monoclinic NbVSb4 (010) (Cm, no. 8), 3.6 Å film; vdW-DF2 (remark: doubtful: it includes the strain energy of another functional's geometry); surface energy: 0.5 J/m2
Pd2CuAl (I4/mmm), (100) surface, 6.0 Å film; DFT-HSE06 (remark: doubtful: it includes the strain energy of another functional's geometry); surface energy: 1.5 J/m2
monoclinic Na2CdSnO4 (P2/m, no. 10); HLE17; computed widest gap near the Fermi level: 2.212 eV; computed gap between filled and empty levels: 2.212 eV
Mg2Zn3Al (R-3m), neutral Al-on-Zn antisite, 24-atom cell; mTASK; density of states within about 0.4 eV of the Fermi level: 0.278 states/eV per atom
trigonal Y2C (11-20) (P-3m1, no. 164), 3.5 Å film; DFT-r2SCAN (remark: doubtful); density of states within about 0.2 eV of the Fermi level: 1.046 states/eV per atom
cubic Ti2NbIn (110) (Fm-3m, no. 225), 6.9 Å film; r²SCAN+rVV10; surface energy: 2.2 J/m2
hexagonal CsGdS2 (P6_3/mmc, no. 194), neutral V_Cs, 32-atom cell; B3PW91; computed gap between filled and empty levels: 0.000 eV; net spin moment of the cell: 55 μB; largest spin moment on one atom: 6.853 μB
RaTe, film, in (110) orientation,, about 13 Å thick, with Ba for the outermost Ra; HSE03; electron affinity: 2.4 eV
PtNiCu3 (C2); N12; density of states within about 0.4 eV of the Fermi level: 0.841 states/eV per atom
orthorhombic Sc2Mn3Zn2Cd2 (Fmm2, no. 42); HISS (remark: doubtful: it includes the strain energy of another functional's geometry); energy of mixing from Sc2Mn3Zn4 and Sc2Mn3Cd4 in the Fmmm structure: 431.4 meV/atom
monoclinic Ba8Pt3Pd2 (C2/m, no. 12), neutral Pd_Pt (site 2 of 2), 26-atom cell; r²SCAN+rVV10; density of states within about 0.4 eV of the Fermi level: 0.503 states/eV per atom
monoclinic LiNb3O8 (Cm, no. 8), Na_Li, 1 in 4; DFT-r2SCAN; lattice constant a: 13.04 Å; lattice constant b: 3.834 Å; lattice constant c: 6.785 Å; mean distance from the doped site to its 4 nearest neighbours: 2.247 Å; change in volume per atom: 1.322 %
wolframite-type MgWO4 (P2/c), Au substituting for Mg, 1 in 4; DFT-r2SCAN; net spin moment of the cell: 1 μB; largest spin moment on one atom: 0.514 μB
rhombohedral Ta3In2Se6 (10-11) (R32, no. 155), 15.1 Å film; DFT (LDA); work function: 4.3 eV
rhombohedral BaSrTlInI6 (R3, no. 146); M08-SO; computed band gap: 5.6 eV
tetragonal CaRuFeSi2 (I-4m2, no. 119), Os_Fe, 1 in 5; DFT-r2SCAN; density of states within about 0.4 eV of the Fermi level: 0.623 states/eV per atom
tetragonal Sc3CoCu2 (110) (P4/mmm, no. 123), 8.9 Å film; DFT-HSE06; magnetic moment: 0.0 μB/atom
PtAu4Ag4 (I4/mmm); PET-OMat-S (machine-learned potential); lowest optical phonon at the zone centre (negative if imaginary): 70.22 cm⁻¹
CaCd3O4 (P4/mmm), Sb substituting for Cd (site 2 of 2), 8.33% Sb; DFT-r2SCAN; lattice constant a: 3.393 Å; lattice constant c: 9.466 Å; mean distance from the doped site to its 6 nearest neighbours: 2.343 Å; change in volume per atom: 2.134 %
monoclinic Ba3In2Ge4 (C2/m, no. 12); PET-OMat-S (machine-learned potential); lowest optical phonon at the zone centre (negative if imaginary): 50.81 cm⁻¹
Co3Pd (P63/mmc), (10-10) surface, 8.9 Å film; HISS; density of states within about 0.2 eV of the Fermi level: 0.190 states/eV per atom; spin polarisation near the Fermi level: 7.91 %
tetragonal MgZr12Al3 (P4/mmm, no. 123), Ge_Al (site 1 of 2), 1 in 6; DFT-PBEsol; density of states within about 0.4 eV of the Fermi level: 0.922 states/eV per atom
tetragonal Ni2CuAl (100) (I-4m2, no. 119), 7.1 Å film; optB88-vdW (remark: doubtful: it includes the strain energy of another functional's geometry); surface energy: 2.2 J/m2
LiAlSnSe4 (Imma); DFT-PBEsol; volume: 23 Å³/atom